{"compound": "tetragonal AlIr2TiCa", "space_group": "I-4m2", "method": "r²SCAN", "wavelength (dip in reflectance) [nm]": 740, "reflectance (dip in reflectance) [%]": 44}
{"compound": "orthorhombic GaMgSr3", "space_group": "Cmcm", "method": "r²SCAN", "wavelength (dip in reflectance) [nm]": 560, "reflectance (dip in reflectance) [%]": 52}
{"compound": "tetragonal Au3Sc2La", "space_group": "P4/mmm", "method": "r²SCAN", "wavelength (dip in reflectance) [nm]": 610, "reflectance (dip in reflectance) [%]": 46}
{"compound": "tetragonal RuFeVTi", "space_group": "P4mm", "method": "r²SCAN", "wavelength (dip in reflectance) [nm]": 720, "reflectance (dip in reflectance) [%]": 55}
{"compound": "tetragonal GaAu2Ca5", "space_group": "I4/mcm", "method": "r²SCAN", "wavelength (dip in reflectance) [nm]": 570, "reflectance (dip in reflectance) [%]": 62}
{"compound": "orthorhombic AgY2Si3", "space_group": "Fmmm", "method": "r²SCAN", "wavelength (dip in reflectance) [nm]": 450, "reflectance (dip in reflectance) [%]": 44}
{"compound": "Zr4C2Te", "space_group": "R-3m", "method": "r²SCAN", "wavelength (dip in reflectance) [nm]": 470, "reflectance (dip in reflectance) [%]": 33}
{"compound": "orthorhombic SnTiSb", "space_group": "Fddd", "method": "r²SCAN", "wavelength (dip in reflectance) [nm]": 470, "reflectance (dip in reflectance) [%]": 51}
{"compound": "hexagonal PdMgP", "space_group": "P-62m", "method": "r²SCAN", "wavelength (dip in reflectance) [nm]": 640, "reflectance (dip in reflectance) [%]": 21}
{"compound": "monoclinic Bi2Ba", "space_group": "C2/m", "method": "r2SCAN+rVV10", "wavelength (dip in reflectance) [nm]": 420, "reflectance (dip in reflectance) [%]": 43}
{"compound": "tetragonal SnRh2Zr2", "space_group": "P4/mbm", "method": "r²SCAN", "wavelength (dip in reflectance) [nm]": 480, "reflectance (dip in reflectance) [%]": 48}
{"compound": "orthorhombic AlZn2NiLa", "space_group": "Imm2", "method": "r²SCAN", "wavelength (dip in reflectance) [nm]": 580, "reflectance (dip in reflectance) [%]": 53}